Relaxed structures from a DFT study of interstitial As at the 30° Shockley partial in Si (Fd-3m)

They can include metastable forms and reference structures, such as a clean host or a free molecule. Learned potentials proposed many of the starting structures, and made any amorphous part.

The defect in the perfect supercell (AsSi576, charge +2), relaxed in r2SCAN:
577
Lattice="20.0042 -18.8602 0 20.0042 18.8602 0 0 0 15.3993" pbc="T T T"
Si 20.011 -16.507 0.005
Si 22.233 -15.716 0.001
Si 15.552 -13.359 0.001
Si 22.231 -13.359 0.001
Si 17.779 -12.58 0.001
Si 24.453 -12.573 0.001
Si 11.107 -10.196 0.002
Si 17.78 -10.22 -0.001
Si 24.452 -10.215 0
Si 13.334 -9.428 0.001
Si 20.003 -9.436 0.001
Si 26.675 -9.43 0
Si 13.337 -7.07 0
Si 20.003 -7.077 0
Si 26.675 -7.071 -0.001
Si 8.892 -6.281 0.001
Si 15.56 -6.289 0.001
Si 22.225 -6.293 0
Si 28.899 -6.285 0
Si 8.896 -3.925 0.001
Si 15.56 -3.931 0
Si 22.224 -3.935 -0.001
Si 28.892 -3.924 0
Si 4.458 -3.144 0.003
Si 11.118 -3.143 0.001
Si 17.781 -3.148 0
Si 24.445 -3.147 0
Si 31.116 -3.132 0.016
Si 4.469 -0.786 0.007
Si 11.118 -0.785 0
Si 17.779 -0.79 -0.001
Si 24.428 -0.789 0.001
Si 31.006 -0.775 0.026
Si 0.084 -0.004 0.034
Si 6.685 0.002 0.003
Si 13.339 -0.002 0
Si 19.999 -0.007 0
Si 26.642 0.005 0.006
Si 6.674 2.36 0.001
Si 13.337 2.355 0
Si 20.001 2.351 -0.001
Si 26.654 2.363 0.001
Si 33.292 2.458 0.026
Si 8.896 3.144 0.001
Si 15.558 3.138 0
Si 22.22 3.139 0
Si 35.55 3.14 0.017
Si 28.872 3.158 0.005
Si 8.894 5.502 0
Si 15.56 5.495 0.001
Si 22.225 5.497 0
Si 28.883 5.515 0.001
Si 11.116 6.284 0.001
Si 17.785 6.269 0.002
Si 24.445 6.287 0
Si 31.1 6.311 0.007
Si 11.116 8.642 0
Si 17.792 8.623 0.006
Si 24.45 8.645 0
Si 13.339 9.424 0
Si 20.01 9.418 0.002
Si 26.67 9.434 0.001
Si 13.343 11.784 0.004
Si 20.016 11.776 0.004
Si 26.676 11.791 0.001
Si 15.59 12.496 0.032
Si 22.235 12.568 0.002
Si 22.243 14.926 0.004
Si 17.826 15.685 0.016
Si 35.632 -4.023 0.104
Si 37.899 -0.819 0.106
Si 33.18 0.113 0.201
Si 18.898 -15.718 1.928
Si 18.894 -13.36 1.926
Si 25.565 -13.357 1.926
Si 14.443 -12.57 1.93
Si 21.117 -12.576 1.926
Si 14.447 -10.212 1.926
Si 21.116 -10.218 1.925
Si 27.786 -10.215 1.925
Si 9.997 -9.418 1.928
Si 16.67 -9.432 1.926
Si 23.339 -9.434 1.925
Si 10.003 -7.063 1.925
Si 16.671 -7.074 1.924
Si 23.338 -7.075 1.924
Si 30.007 -7.073 1.925
Si 12.227 -6.285 1.925
Si 18.892 -6.291 1.925
Si 25.561 -6.29 1.925
Si 32.231 -6.292 1.927
Si 5.566 -3.928 1.928
Si 12.229 -3.928 1.924
Si 18.891 -3.934 1.924
Si 25.556 -3.932 1.924
Si 32.225 -3.934 1.935
Si 21.113 -3.15 1.924
Si 34.45 -3.165 1.947
Si 7.786 -3.139 1.926
Si 14.45 -3.146 1.925
Si 27.777 -3.144 1.929
Si 7.791 -0.782 1.928
Si 14.449 -0.788 1.923
Si 21.106 -0.793 1.924
Si 27.738 -0.786 1.936
Si 34.481 -0.807 1.943
Si 3.374 0 1.941
Si 10.011 0.001 1.927
Si 16.668 -0.005 1.923
Si 23.324 -0.003 1.927
Si 36.694 0.008 1.948
Si 3.341 2.358 1.928
Si 10.006 2.359 1.925
Si 16.668 2.353 1.924
Si 23.329 2.355 1.924
Si 29.981 2.374 1.931
Si 36.677 2.363 1.936
Si 5.562 3.145 1.926
Si 12.227 3.141 1.926
Si 18.89 3.134 1.925
Si 25.548 3.146 1.927
Si 12.227 5.499 1.925
Si 18.895 5.49 1.927
Si 25.554 5.504 1.924
Si 32.213 5.543 1.937
Si 7.783 6.287 1.926
Si 14.448 6.281 1.926
Si 21.114 6.28 1.925
Si 27.773 6.295 1.927
Si 14.451 8.639 1.927
Si 21.12 8.638 1.927
Si 27.781 8.652 1.925
Si 10.005 9.428 1.925
Si 16.683 9.393 1.939
Si 23.339 9.428 1.925
Si 23.345 11.786 1.927
Si 18.91 12.553 1.935
Si 25.565 12.575 1.926
Si 18.923 14.911 1.945
Si 21.141 15.707 1.936
Si 1.166 -0.794 1.955
Si 29.944 0.015 1.961
Si 32.193 3.195 1.962
Si 16.698 11.741 1.954
Si 24.451 -10.216 3.85
Si 13.337 -7.07 3.85
Si 20.004 -7.076 3.849
Si 26.673 -7.073 3.849
Si 8.892 -6.276 3.848
Si 22.226 -6.292 3.85
Si 8.898 -3.921 3.848
Si 15.559 -3.932 3.849
Si 22.223 -3.934 3.849
Si 11.12 -3.142 3.85
Si 17.78 -3.149 3.85
Si 11.124 -0.785 3.848
Si 17.774 -0.791 3.847
Si 31.111 -0.786 3.848
Si 13.342 -0.002 3.849
Si 19.993 -0.01 3.846
Si 20 2.347 3.847
Si 13.338 2.356 3.85
Si 33.337 2.363 3.849
Si 15.559 3.139 3.85
Si 22.217 3.139 3.847
Si 22.224 5.496 3.848
Si 24.442 6.288 3.847
Si 11.116 8.644 3.85
Si 24.451 8.645 3.848
Si 26.669 9.435 3.848
Si 26.677 11.792 3.848
Si 20.009 -16.505 3.854
Si 22.231 -15.718 3.852
Si 15.557 -13.356 3.853
Si 22.229 -13.36 3.851
Si 17.781 -12.575 3.852
Si 24.451 -12.575 3.851
Si 11.108 -10.196 3.854
Si 17.782 -10.217 3.85
Si 13.335 -9.427 3.851
Si 20.004 -9.434 3.851
Si 26.674 -9.432 3.85
Si 15.56 -6.289 3.85
Si 28.895 -6.288 3.851
Si 28.891 -3.93 3.852
Si 35.573 -3.936 3.871
Si 4.459 -3.144 3.856
Si 24.444 -3.147 3.85
Si 31.113 -3.144 3.857
Si 4.471 -0.786 3.863
Si 24.428 -0.789 3.853
Si 37.796 -0.793 3.872
Si 0.013 -0.003 3.855
Si 6.688 0.002 3.857
Si 26.643 0.003 3.86
Si 33.339 0 3.855
Si 6.674 2.36 3.851
Si 26.656 2.362 3.851
Si 8.895 3.144 3.851
Si 35.56 3.146 3.858
Si 28.875 3.155 3.857
Si 8.894 5.502 3.85
Si 15.56 5.496 3.85
Si 28.884 5.513 3.851
Si 11.116 6.286 3.851
Si 17.786 6.268 3.856
Si 31.102 6.31 3.861
Si 17.792 8.622 3.861
Si 13.339 9.426 3.851
Si 20.01 9.418 3.854
Si 13.341 11.784 3.852
Si 20.018 11.776 3.86
Si 15.566 12.562 3.854
Si 22.238 12.566 3.855
Si 22.244 14.925 3.86
Si 17.792 15.709 3.857
Si 18.894 -15.719 5.778
Si 18.893 -13.361 5.776
Si 25.564 -13.358 5.775
Si 14.444 -12.57 5.776
Si 21.116 -12.576 5.776
Si 14.446 -10.213 5.775
Si 21.116 -10.218 5.775
Si 27.786 -10.216 5.775
Si 9.992 -9.406 5.77
Si 16.67 -9.432 5.776
Si 23.339 -9.433 5.775
Si 10.001 -7.054 5.772
Si 16.67 -7.074 5.775
Si 23.338 -7.075 5.774
Si 30.008 -7.073 5.775
Si 12.227 -6.284 5.775
Si 18.892 -6.292 5.775
Si 25.56 -6.29 5.775
Si 32.231 -6.289 5.777
Si 5.572 -3.93 5.775
Si 12.229 -3.927 5.775
Si 18.89 -3.934 5.774
Si 25.556 -3.931 5.774
Si 32.232 -3.93 5.779
Si 21.111 -3.151 5.774
Si 7.791 -3.14 5.776
Si 14.45 -3.146 5.775
Si 27.777 -3.144 5.775
Si 34.455 -3.145 5.792
Si 1.12 -0.788 5.779
Si 7.803 -0.783 5.774
Si 14.449 -0.788 5.774
Si 21.097 -0.793 5.771
Si 27.773 -0.786 5.771
Si 34.451 -0.785 5.785
Si 3.344 -0.001 5.778
Si 10.019 0.001 5.775
Si 16.668 -0.006 5.775
Si 23.31 -0.003 5.769
Si 29.997 0.004 5.771
Si 36.676 -0.003 5.793
Si 3.339 2.358 5.776
Si 10.008 2.359 5.775
Si 16.668 2.352 5.774
Si 23.324 2.356 5.772
Si 29.997 2.363 5.772
Si 36.675 2.355 5.78
Si 5.561 3.144 5.776
Si 12.228 3.143 5.775
Si 18.892 3.126 5.774
Si 25.542 3.149 5.771
Si 32.22 3.148 5.772
Si 12.228 5.5 5.775
Si 18.899 5.479 5.772
Si 25.55 5.507 5.772
Si 32.224 5.51 5.772
Si 7.782 6.286 5.776
Si 14.45 6.282 5.775
Si 21.116 6.276 5.774
Si 27.769 6.299 5.771
Si 14.451 8.641 5.775
Si 21.124 8.633 5.774
Si 27.779 8.656 5.772
Si 10.004 9.429 5.775
Si 16.675 9.42 5.777
Si 23.343 9.424 5.774
Si 16.677 11.781 5.778
Si 23.351 11.782 5.774
Si 18.899 12.567 5.779
Si 25.57 12.573 5.775
Si 18.901 14.926 5.783
Si 21.124 15.713 5.779
Si 20.008 -16.505 7.702
Si 22.231 -15.718 7.702
Si 15.557 -13.357 7.7
Si 22.229 -13.36 7.7
Si 17.781 -12.575 7.701
Si 24.451 -12.575 7.701
Si 11.105 -10.186 7.688
Si 17.781 -10.217 7.7
Si 24.451 -10.216 7.699
Si 13.335 -9.426 7.699
Si 20.004 -9.434 7.7
Si 26.673 -9.432 7.7
Si 13.338 -7.069 7.7
Si 20.003 -7.076 7.699
Si 26.672 -7.074 7.699
Si 8.892 -6.279 7.701
Si 15.56 -6.288 7.7
Si 22.225 -6.292 7.7
Si 28.894 -6.288 7.7
Si 8.898 -3.923 7.701
Si 15.56 -3.931 7.7
Si 22.223 -3.935 7.699
Si 28.891 -3.929 7.699
Si 35.566 -3.929 7.721
Si 4.462 -3.145 7.697
Si 11.119 -3.143 7.701
Si 17.781 -3.148 7.7
Si 24.443 -3.148 7.698
Si 31.112 -3.142 7.699
Si 4.481 -0.787 7.686
Si 11.122 -0.785 7.701
Si 17.776 -0.791 7.7
Si 24.417 -0.789 7.686
Si 31.111 -0.784 7.692
Si 37.786 -0.788 7.722
Si 0.007 -0.003 7.704
Si 6.694 0.003 7.693
Si 13.341 -0.003 7.701
Si 19.996 -0.009 7.7
Si 26.626 0.005 7.673
Si 33.343 -0.003 7.717
Si 20 2.348 7.7
Si 6.675 2.361 7.699
Si 13.337 2.355 7.699
Si 26.652 2.364 7.691
Si 33.335 2.361 7.693
Si 8.896 3.144 7.7
Si 15.558 3.137 7.7
Si 22.218 3.138 7.699
Si 35.558 3.146 7.7
Si 28.869 3.159 7.684
Si 8.895 5.502 7.699
Si 15.56 5.494 7.698
Si 22.224 5.496 7.699
Si 28.881 5.517 7.691
Si 11.117 6.285 7.7
Si 17.787 6.262 7.693
Si 24.443 6.287 7.699
Si 31.096 6.324 7.675
Si 11.116 8.644 7.7
Si 17.796 8.613 7.685
Si 24.451 8.644 7.7
Si 13.339 9.426 7.7
Si 20.011 9.416 7.696
Si 26.67 9.435 7.7
Si 13.34 11.785 7.7
Si 20.02 11.774 7.693
Si 26.677 11.792 7.7
Si 15.564 12.566 7.703
Si 22.239 12.565 7.696
Si 22.247 14.923 7.694
Si 17.788 15.712 7.71
Si 18.897 -15.716 9.627
Si 18.894 -13.359 9.626
Si 25.566 -13.357 9.624
Si 14.442 -12.569 9.623
Si 21.117 -12.575 9.626
Si 14.447 -10.212 9.625
Si 21.116 -10.217 9.625
Si 27.786 -10.215 9.624
Si 9.997 -9.419 9.622
Si 16.67 -9.431 9.625
Si 23.339 -9.433 9.625
Si 10.003 -7.064 9.624
Si 16.671 -7.074 9.625
Si 23.337 -7.075 9.624
Si 30.006 -7.074 9.624
Si 12.227 -6.286 9.626
Si 18.893 -6.291 9.625
Si 25.559 -6.29 9.624
Si 32.229 -6.292 9.626
Si 5.567 -3.928 9.624
Si 12.229 -3.928 9.625
Si 18.892 -3.933 9.624
Si 25.555 -3.933 9.624
Si 32.228 -3.933 9.62
Si 21.113 -3.15 9.625
Si 7.787 -3.14 9.626
Si 14.45 -3.146 9.626
Si 27.776 -3.143 9.621
Si 1.185 -0.796 9.584
Si 7.79 -0.783 9.624
Si 14.449 -0.788 9.625
Si 21.107 -0.792 9.623
Si 27.711 -0.785 9.593
Si 3.387 0.001 9.607
Si 10.01 0 9.626
Si 16.669 -0.005 9.626
Si 23.324 -0.003 9.621
Si 29.906 0.018 9.553
Si 3.344 2.359 9.623
Si 10.005 2.358 9.625
Si 16.669 2.353 9.624
Si 23.329 2.355 9.622
Si 29.974 2.379 9.606
Si 36.677 2.36 9.621
Si 5.564 3.146 9.625
Si 12.227 3.14 9.625
Si 18.891 3.133 9.625
Si 25.547 3.146 9.62
Si 32.178 3.227 9.556
Si 12.226 5.497 9.624
Si 18.895 5.49 9.623
Si 25.554 5.504 9.622
Si 32.204 5.566 9.595
Si 7.783 6.287 9.625
Si 14.448 6.278 9.624
Si 21.114 6.279 9.624
Si 27.773 6.295 9.62
Si 14.451 8.635 9.622
Si 21.12 8.637 9.623
Si 27.781 8.652 9.623
Si 10.004 9.427 9.625
Si 16.687 9.38 9.607
Si 23.34 9.427 9.625
Si 16.706 11.723 9.584
Si 23.346 11.785 9.624
Si 18.912 12.55 9.618
Si 25.566 12.574 9.625
Si 18.926 14.908 9.612
Si 21.144 15.707 9.619
Si 34.449 -3.159 9.658
Si 34.446 -0.782 9.679
Si 36.687 0.007 9.66
Si 33.038 0.208 11.331
Si 20.022 -16.496 11.545
Si 22.235 -13.353 11.549
Si 11.107 -10.198 11.548
Si 24.454 -10.212 11.549
Si 20.003 -7.077 11.55
Si 26.674 -7.07 11.549
Si 8.892 -6.281 11.55
Si 28.898 -6.283 11.549
Si 35.618 -4.094 11.496
Si 8.896 -3.925 11.55
Si 15.56 -3.931 11.55
Si 22.224 -3.934 11.549
Si 24.445 -3.147 11.549
Si 31.117 -3.122 11.534
Si 4.465 -0.787 11.549
Si 11.119 -0.786 11.55
Si 17.778 -0.79 11.549
Si 24.43 -0.788 11.547
Si 30.934 -0.767 11.492
Si 37.962 -0.781 11.496
Si 0.139 0.012 11.509
Si 19.999 -0.007 11.549
Si 26.645 0.005 11.541
Si 13.337 2.355 11.549
Si 20.001 2.35 11.549
Si 26.654 2.363 11.545
Si 33.261 2.519 11.495
Si 15.559 3.138 11.55
Si 22.22 3.139 11.548
Si 35.542 3.134 11.536
Si 28.872 3.157 11.539
Si 8.892 5.499 11.549
Si 15.56 5.495 11.549
Si 22.225 5.497 11.549
Si 28.883 5.515 11.545
Si 17.785 6.271 11.55
Si 24.445 6.286 11.548
Si 31.101 6.308 11.542
Si 11.112 8.636 11.549
Si 17.791 8.626 11.548
Si 24.45 8.644 11.549
Si 20.01 9.418 11.55
Si 26.67 9.433 11.549
Si 13.337 11.769 11.544
Si 20.017 11.775 11.549
Si 26.676 11.791 11.549
Si 15.593 12.44 11.509
Si 22.244 14.925 11.55
Si 17.822 15.689 11.538
Si 22.241 -15.708 11.552
Si 15.551 -13.362 11.552
Si 17.777 -12.579 11.55
Si 24.457 -12.57 11.55
Si 17.779 -10.219 11.55
Si 13.334 -9.428 11.55
Si 20.003 -9.436 11.55
Si 26.676 -9.428 11.55
Si 13.337 -7.071 11.55
Si 15.559 -6.289 11.55
Si 22.225 -6.293 11.55
Si 28.894 -3.922 11.551
Si 4.459 -3.145 11.551
Si 11.118 -3.143 11.551
Si 17.781 -3.148 11.55
Si 6.683 0.001 11.551
Si 13.339 -0.002 11.55
Si 6.673 2.359 11.55
Si 8.894 3.142 11.55
Si 11.114 6.279 11.55
Si 13.334 9.414 11.551
Si 22.236 12.567 11.55
As 35.452 -1.49 12.676
Si 33.741 -0.29 13.439
Si 18.889 -15.733 13.475
Si 18.89 -13.368 13.474
Si 25.567 -13.356 13.475
Si 14.44 -12.571 13.476
Si 21.116 -12.581 13.475
Si 14.446 -10.213 13.475
Si 21.114 -10.221 13.475
Si 27.789 -10.212 13.474
Si 9.996 -9.419 13.475
Si 16.669 -9.432 13.475
Si 23.338 -9.435 13.475
Si 10.002 -7.063 13.474
Si 16.67 -7.074 13.474
Si 23.337 -7.076 13.474
Si 30.015 -7.066 13.473
Si 12.226 -6.286 13.475
Si 18.892 -6.291 13.475
Si 25.56 -6.29 13.475
Si 32.242 -6.278 13.473
Si 5.567 -3.929 13.476
Si 12.228 -3.928 13.475
Si 18.892 -3.933 13.474
Si 25.556 -3.931 13.474
Si 32.224 -3.9 13.477
Si 34.553 -3.488 13.528
Si 7.787 -3.141 13.476
Si 14.449 -3.146 13.475
Si 21.113 -3.149 13.475
Si 27.777 -3.141 13.475
Si 1.154 -0.791 13.479
Si 7.791 -0.784 13.475
Si 14.449 -0.788 13.474
Si 21.107 -0.791 13.473
Si 27.737 -0.782 13.477
Si 3.366 -0.001 13.481
Si 10.01 0 13.475
Si 16.669 -0.005 13.475
Si 23.324 -0.003 13.474
Si 29.943 0.026 13.474
Si 37.039 0.02 13.53
Si 3.344 2.359 13.476
Si 10.005 2.358 13.475
Si 16.669 2.353 13.474
Si 23.329 2.356 13.473
Si 29.971 2.381 13.472
Si 36.646 2.352 13.479
Si 5.564 3.146 13.476
Si 12.227 3.14 13.475
Si 18.891 3.134 13.474
Si 25.548 3.146 13.473
Si 32.182 3.191 13.475
Si 12.227 5.498 13.475
Si 18.895 5.49 13.475
Si 25.554 5.504 13.473
Si 32.209 5.542 13.477
Si 7.785 6.289 13.475
Si 14.449 6.279 13.475
Si 21.115 6.279 13.475
Si 27.774 6.294 13.473
Si 14.452 8.636 13.475
Si 21.12 8.637 13.475
Si 27.781 8.652 13.474
Si 10.009 9.432 13.475
Si 16.682 9.4 13.48
Si 23.34 9.427 13.475
Si 16.691 11.751 13.478
Si 23.345 11.785 13.475
Si 18.906 12.555 13.476
Si 25.566 12.574 13.475
Si 18.919 14.913 13.472
Si 21.137 15.711 13.477
